Calculated properties

vacancy-compensated P21/c HfO₂ with 12.5 cation% La and 3.12% of the O sites empty (dopants filling adjacent cation layers in sequence, layer normal along c of the polar phase), Hf₂₈La₄O₆₂ supercell, zero stress by r²SCAN+rVV10 => mean static permittivity (at fixed strain) 19.4, lowest principal static permittivity (at fixed strain) 16.7, middle principal static permittivity (at fixed strain) 20.2, highest principal static permittivity (at fixed strain) 21.2
Cd-alloyed rock-salt MgO containing 4 Cd in place of Mg per 16 formula units, one special quasirandom structure, stress-free geometry, space group P1, pseudocubic a ≤ b ≤ c, mechanically clamped single domain at 0 K by PBEsol (remark: the same calculation in r2SCAN+rVV10 missed its lab check; r2SCAN+rVV10 misses the rise in permittivity seen in real (Be,Mg)O films) => mean static permittivity 15.5, static permittivity along a 15.6, static permittivity along b 14.9, static permittivity along c 15.8
C-substituted t-phase HfO₂ (space group P42/nmc), 3.12% of anion sites C, 3.12% of O sites vacant for charge compensation, Hf₃₂C₂O₆₀ supercell, zero stress by LDA (remark: the same calculation in r2SCAN+rVV10 missed its lab check; the tetragonal cell is distorted, and is tetragonal only on average) => mean static permittivity (at fixed strain) 55.4, lowest principal static permittivity (at fixed strain) 22.9, middle principal static permittivity (at fixed strain) 42.5, highest principal static permittivity (at fixed strain) 100.9
Hf₀.₅Zr₀.₅O₂ (polar orthorhombic, No. 29) doped with Y and W on 6.25% and 3.12% of the cation sites respectively, σ = 0, single SQS configuration, Zr₁₅Hf₁₄Y₂WO₆₄ by r²SCAN+rVV10 => mean static permittivity (at fixed strain) 23.7, static permittivity along the long axis a (at fixed strain) 20.6, static permittivity along b (at fixed strain) 25.9, static permittivity along the polar axis c (at fixed strain) 24.6